DFT results

[transition-state theory on RPBE//r²SCAN+rVV10] bare α-Al2O3(0001), etch step CF3I(g) → CF3 (on 1 O) + I (on 1 Al), with the surface's O-Al and O-Al formed (CF3I breaking its C-I bond), 1.37 nm² cell (remark: not checked against measurements; the saddle may be that of another motion): log10 of the reaction rate per free site in s⁻¹ from the gas phase at 1 Torr and 25 °C = -34.8, log10 of the reaction rate per free site in s⁻¹ from the gas phase at 1 Torr and 250 °C = -19.2, log10 of the reaction rate per free site in s⁻¹ from the gas phase at 1 Torr and 600 °C = -10.7